compound, space group, case, functional, remark, result
WRh5, P-62m, "neutral Rh-on-W antisite, 36-atom cell, Rh-rich", HSE06, doubtful: it includes the strain energy of another functional's geometry, defect formation energy 0.19 eV
Fe4Co3Ni, Pmmm, "neutral Co vacancy (14-fold site), 32-atom cell", r2SCAN, doubtful: the result may have an error that comes from the set-up or the analysis, mean outward shift of the defect site's first shell of neighbours -0.032 Å
Ga2AlBAs4, R3m, "neutral Al vacancy, 72-atom cell, from the pure elements", LDA, doubtful: it includes the strain energy of another functional's geometry, defect formation energy 2.96 eV
RhCu2Zn5, C2/m, "neutral Zn-on-Rh antisite, 32-atom cell", r2SCAN, -, density of states within about 0.4 eV of the Fermi level 0.273 states/eV per atom